Computed values

trigonal ordered W0.25Mo0.75SSe [P3m1, #156], tantalum dopant on a molybdenum site (Ta_{Mo}) (site 1 of 3), 1 of 9 replaced / PBE+D3(BJ) / energy of substitution: -0.10 eV
B2 MgAg / DFT-PBEsol / unit-cell parameter a: 3.283 Å / calculated density: 6.202 g/cm^3 / nearest-neighbor distance averaged over all atoms: 2.843 Å / shortest interatomic distance: 2.843 Å; vs experiment: a = 3.287 Å (CsCl type (B2)), density 6.013 g/cm³ (beta', single crystal, 350 K)
tetragonal ordered Hf0.75Zr0.25N [I4/mmm, #139] / WC / mean density of states in a window of roughly ±0.4 eV centred on E_F: 0.310 states/eV per atom
tetragonal Ge2CO2 [I-4m2, #119], two-dimensional structure, layer count 5 / r2SCAN+D3(BJ) / electron effective mass: 0.30 m₀